Simulation summary

Compound & Space group & System & Method & Remark & Result \\
\hline
o-hafnia & Pca2₁ & F-for-O substitution next to a Ti-for-Hf substitution (FO–TiHf), in its lowest form at each charge & HSE06 & not checked against measurements & E(0/1−) - E_VBM 4.89 eV; linear pressure coefficient of ε(0/-1) − E_VBM 24 meV/GPa; rate of change with pressure of E_C − E_T for the (0/-1) level -15 meV/GPa \\
4H-silicon carbide & - & Ta-for-Si substitution (TaSi), on the quasi-cubic site of Si, net spin 1 μB at charge 0 and 2 μB at charge -1 & HISS & this method missed its lab check & E(0/1−) - E_VBM 3.51 eV; E_CBM - E(0/1−) 0.17 eV \\
Al on N's site in free-standing monolayer h-BN & - & - & rev-vdW-DF2 & the same atoms are lower as another defect; such values missed their lab check & E(1+/0) - E_VBM 0.72 eV; charge-state transition energy E(+1/0) on the absolute vacuum scale -5.25 eV; E(0/1−) - E_VBM 3.67 eV; charge-state transition energy E(0/-1) on the absolute vacuum scale -2.30 eV \\
C & Fd-3m & vanadium (V, which isn't a vacancy) on C's site, in its lowest form at each charge & r2SCAN & - & E(1+/0) - E_VBM 0.97 eV; linear pressure coefficient of ε(+1/0) − E_VBM 7 meV/GPa; rate of change with pressure of E_C − E_T for the (+1/0) level -2 meV/GPa \\